DFT results

Crystal; Symmetry; Case; Functional; Remark; Result
Cs2RbTaO8; I-42m; -; HSE06@PBE; -; theoretical band gap 5.90 eV
trigonal Mg2CdZn3Se6; P3m1; +1% equibiaxial strain in (11-20), other strain components zero; PBEsol; -; "directionally averaged hole effective mass (harmonic mean) 0.376 m₀; E(ε) − E(0) 1.703 meV per atom; mean biaxial stress (tension positive) 1.237 GPa"
monoclinic MnCoVO4; C2/m; -; r2SCAN; -; magnetization M 0.29 μB per atom
orthorhombic ordered W0.25Mo0.75Te2; Pmm2; -; PET-OMat-S (machine-learned potential); doubtful: it includes the strain energy of another functional's geometry; formation energy from the elements -0.23 eV per atom